Computed values

Formula  System  Functional  Remark  abs. face-to-face vacuum-level offset [eV]  Ionization energy shift with respect to the bare film (referenced to the bulk band edge, average of both faces) [eV]
a free-standing (001) film of 6 cation layers cut from tetragonal (P42/nmc) HfO2  indexed on a 3.6 × 3.6 × 5.2 Å cell, with 1 × (O replaced by NH) on each face per 25 Å² cell  HSE06 on r2SCAN+rVV10 geometries  not checked against measurements; it may have no barrier to the lower form; sensitive to the arrangement of H; only metastable  0.00  -1.03
a free-standing (100) film of 4 cation layers cut from polar orthorhombic (Pca21) ZrO2  polar axis c, with 2 H2O taken up on each face per 26 Å² cell  HSE06 on r2SCAN+rVV10 geometries  not checked against measurements; sensitive to the arrangement of H  0.01  -1.63